DFT results

ωB97M-V//ωB97X-D3(BJ) gives the gas-phase abstraction Ir(EtCp)(chd) + H → Ir(cyclo[C(CHCH3)CHCHCHCH])(chd) + H2 (chd: 1,3-cyclohexadiene) (remark: this method missed its lab check on activation energies) an activation enthalpy at 298 K (from separated reactants, doublet path) of 23.6 kJ/mol.
PBE0-D3(BJ) gives the gas-phase reaction Ga(iPr)3 + HF → Ga(iPr)2F + C3H8 (remark: not checked against measurements; the barrier from the reactants' complex may be much higher) an activation enthalpy at 298 K (one step, from separated reactants) of 3.8 kJ/mol and an activation entropy at 298 K and 1 bar (one step, from separated reactants) of -140 J/(mol K).
PW6B95-D3(BJ)//ωB97X-D3(BJ) predicts that the gas-phase reaction Hf(N(CH3)2)3Cp + HOSiH2OSiH2OH → Hf(OSiH2OSiH2OH)(N(CH3)2)3 + CpH (path: proton relay through the neighboring OH; second reactant: a molecular model of a pair of neighbouring silanols; surface modeled: silica) (remark: not checked against measurements; the direct proton transfer may be lower) has an activation enthalpy at 298 K (from separated reactants, singlet path) of 82.8 kJ/mol.
PBE0-D3(BJ)//ωB97X-D3(BJ) predicts that the gas-phase protolysis CoCp(CO)2 + HCl → CoCl(CO)2 + CpH (remark: the same calculation in ωB97M-V missed its lab check on activation energies) has an activation enthalpy at 298 K (from separated reactants, singlet path) of 110.0 kJ/mol.
r2SCAN-D4//PBE0-D3(BJ) predicts that the gas-phase reaction In(OEt)3 → In(OH)(OEt)2 + C2H4 (remark: not checked against measurements) has an activation enthalpy at 298 K (one step) of 227.0 kJ/mol.
r2SCAN-D4//ωB97X-D3(BJ) gives the gas-phase reaction MoO2Br2 + SiF(OH)(OSiH3)2 → MoO(OSiF(OSiH3)2)(OH)Br2 (second reactant: a molecular model of a silanol beside a fluoride; surface modeled: silica) (remark: not checked against measurements) an activation enthalpy at 298 K (from separated reactants, singlet path) of 47.6 kJ/mol.
PW6B95-D3(BJ)//ωB97X-D3(BJ) gives the gas-phase insertion Pt(CH3)3Cp + SiH2 → Pt(SiH2CH3)(CH3)2Cp (remark: the same calculation in ωB97M-V missed its lab check on activation energies) an activation enthalpy at 298 K (from separated reactants, singlet path) of -15.9 kJ/mol.
r2SCAN-D4//PBE0-D3(BJ) gives the gas-phase reaction SiCl3(O2CH) → SiHCl3 + CO2 (remark: not checked against measurements) an activation enthalpy at 298 K (one step) of 214.3 kJ/mol.
PBE0-D3(BJ) predicts that the gas-phase reaction Mg(OiPr)2 + NH3 → Mg(NH2)(OiPr) + iPrOH (remark: not checked against measurements; the saddle lies below the separated products; the reactants first form a complex; the barrier from the reactants' complex may be much higher) has an activation enthalpy at 298 K (one step, from separated reactants) of -46.1 kJ/mol and an activation entropy at 298 K and 1 bar (one step, from separated reactants) of -155 J/(mol K).
r2SCAN-D4//PBE0-D3(BJ) predicts that the gas-phase reaction SiH3(iBu) → SiH2 + isobutane (remark: the same calculation in ωB97M-V missed its lab check) has an activation enthalpy at 298 K (one step) of 270.6 kJ/mol.
PBE0-D3(BJ) gives the gas-phase reaction TaMe5 + NH3 → TaMe4(NH2) + CH4 (remark: not checked against measurements; the barrier from the reactants' complex may be much higher) an activation enthalpy at 298 K (one step, from separated reactants) of 29.5 kJ/mol and an activation entropy at 298 K and 1 bar (one step, from separated reactants) of -162 J/(mol K).
optB88-vdW//PBE0-D3(BJ) predicts that the gas-phase reaction AlH(CH3)F → AlF + CH4 (remark: the same calculation in ωB97M-V missed its lab check on main-group barriers) has an activation enthalpy at 298 K (one step) of 313.0 kJ/mol.